Compound, Space group, System, Method, Result
Cd2SnSiP4, I-4, Tm on Sn's site, "the study of a defect (r2SCAN, against HSE06's band edges)", "defect formation energy for a midgap Fermi level, minimized over the allowed atomic chemical potentials 1.71 eV; formation energy of the defect on its preferred site (Fermi level at midgap, most favourable chemical potentials) 1.71 eV"
Bi2Mo3O12, P21/c, interstitial Na, "the study of a defect (r2SCAN, against HSE06's band edges, with one trapped carrier's self-interaction removed)", "defect formation energy for a midgap Fermi level, minimized over the allowed atomic chemical potentials -0.27 eV; interstitial E_f at EF = Eg/2 (elemental chemical potential) -3.65 eV"
clinoenstatite (magnesium metasilicate), -, S in an interstitial position (S_i), "the study of a defect (r2SCAN, against HSE06's band edges)", "defect formation energy for a midgap Fermi level, minimized over the allowed atomic chemical potentials 4.99 eV; interstitial E_f at EF = Eg/2 (elemental chemical potential) 4.99 eV"
AsIO5, "Cc, monoclinic", Cr at the As position (CrAs), "the study of a defect (r2SCAN, against HSE06's band edges)", "defect formation energy for a midgap Fermi level, minimized over the allowed atomic chemical potentials 0.37 eV"
LaBiO3, R3c, interstitial Zn, "the study of a defect (r2SCAN, against HSE06's band edges)", "defect formation energy for a midgap Fermi level, minimized over the allowed atomic chemical potentials 2.47 eV; interstitial E_f at EF = Eg/2 (elemental chemical potential) 1.52 eV"
In3GaSb4, "P-43m, cubic", H in an interstitial position (H_i), "the study of a defect (r2SCAN+rVV10, against HSE06's band edges)", "defect formation energy for a midgap Fermi level, minimized over the allowed atomic chemical potentials 1.72 eV"
Ca7SnN6, "Ibam, orthorhombic", Ni at the Sn position (NiSn), "the study of a defect (r2SCAN, against HSE06's band edges)", "defect formation energy for a midgap Fermi level, minimized over the allowed atomic chemical potentials 1.48 eV"
ZnInAsSe, "R3m, rhombohedral", Ni in an interstitial position (Ni_i), "the study of a defect (r2SCAN+rVV10, against HSE06's band edges)", "defect formation energy for a midgap Fermi level, minimized over the allowed atomic chemical potentials 1.68 eV; interstitial E_f at EF = Eg/2 (elemental chemical potential) 1.47 eV"
Cu10Hg3Zn2Sn5S20, C2, interstitial N, "the study of a defect (r2SCAN, against HSE06's band edges)", "defect formation energy for a midgap Fermi level, minimized over the allowed atomic chemical potentials 3.50 eV; interstitial E_f at EF = Eg/2 (elemental chemical potential) 2.47 eV"
C4H4I2, "P-1, triclinic", B at the C position (BC), "the study of a defect (r2SCAN+rVV10, against HSE06's band edges)", "defect formation energy for a midgap Fermi level, minimized over the allowed atomic chemical potentials 0.04 eV"
Al2SnO5, "Cmcm, orthorhombic", In at the Sn position (InSn), "the study of a defect (r2SCAN, against HSE06's band edges, with one trapped carrier's self-interaction removed)", "defect formation energy for a midgap Fermi level, minimized over the allowed atomic chemical potentials 0.72 eV"
forsterite (magnesium orthosilicate), -, In at the Si position (InSi), "the study of a defect (r2SCAN, against HSE06's band edges, with one trapped carrier's self-interaction removed)", "defect formation energy for a midgap Fermi level, minimized over the allowed atomic chemical potentials 1.95 eV"
M'-LuTaO4, P2/c, Ca on Lu's site, "the study of a defect (r2SCAN, against HSE06's band edges)", "defect formation energy for a midgap Fermi level, minimized over the allowed atomic chemical potentials -0.08 eV"
Ba6Ge2O, "P21/c, monoclinic", Cl in an interstitial position (Cl_i), "the study of a defect (r2SCAN, against HSE06's band edges)", "defect formation energy for a midgap Fermi level, minimized over the allowed atomic chemical potentials 0.09 eV; interstitial E_f at EF = Eg/2 (elemental chemical potential) -4.44 eV"
Lu2O2(O2), C2/m, interstitial P, "the study of a defect (r2SCAN, against HSE06's band edges)", "defect formation energy for a midgap Fermi level, minimized over the allowed atomic chemical potentials 8.37 eV; interstitial E_f at EF = Eg/2 (elemental chemical potential) -1.55 eV"
Ag2In2Se3S, C2, interstitial Na, "the study of a defect (r2SCAN+rVV10, against HSE06's band edges)", "defect formation energy for a midgap Fermi level, minimized over the allowed atomic chemical potentials 1.00 eV; interstitial E_f at EF = Eg/2 (elemental chemical potential) -1.24 eV"
GaAl2P3, "Cc, monoclinic", vanadium at the Al position, "the study of a defect (r2SCAN, against HSE06's band edges)", "defect formation energy for a midgap Fermi level, minimized over the allowed atomic chemical potentials 1.55 eV; formation energy of the defect on its preferred site (Fermi level at midgap, most favourable chemical potentials) 1.55 eV"
InGa4Sb5, "R3m, rhombohedral", Ni at the In position (NiIn), "the study of a defect (r2SCAN+rVV10, against HSE06's band edges)", "defect formation energy for a midgap Fermi level, minimized over the allowed atomic chemical potentials 1.07 eV"
InSiAs, "Imm2, orthorhombic", Cl in an interstitial position (Cl_i), "the study of a defect (r2SCAN+rVV10, against HSE06's band edges)", "defect formation energy for a midgap Fermi level, minimized over the allowed atomic chemical potentials 2.22 eV; interstitial E_f at EF = Eg/2 (elemental chemical potential) 0.34 eV"
Zn4V2O9, "P21, monoclinic", Na at the Zn position (Na_Zn), "the study of a defect (r2SCAN, against HSE06's band edges, with one trapped carrier's self-interaction removed)", "defect formation energy for a midgap Fermi level, minimized over the allowed atomic chemical potentials 0.69 eV"
Mg2GaSbN4, "Pmn21, orthorhombic", Mn at the Mg position (MnMg), "the study of a defect (r2SCAN, against HSE06's band edges)", "defect formation energy for a midgap Fermi level, minimized over the allowed atomic chemical potentials 1.52 eV"
wurtzite indium antimonide, -, Cu in an interstitial position (Cu_i), "the study of a defect (r2SCAN+rVV10, against HSE06's band edges)", "defect formation energy for a midgap Fermi level, minimized over the allowed atomic chemical potentials 1.12 eV; interstitial E_f at EF = Eg/2 (elemental chemical potential) 1.12 eV"
Al2SiTe, "I-42d, tetragonal", F in an interstitial position (F_i), "the study of a defect (r2SCAN, against HSE06's band edges)", "defect formation energy for a midgap Fermi level, minimized over the allowed atomic chemical potentials 1.61 eV; interstitial E_f at EF = Eg/2 (elemental chemical potential) -3.55 eV"
Al2GeTe, "I-42d, tetragonal", P at the Te position (PTe), "the study of a defect (r2SCAN, against HSE06's band edges)", "defect formation energy for a midgap Fermi level, minimized over the allowed atomic chemical potentials 0.41 eV"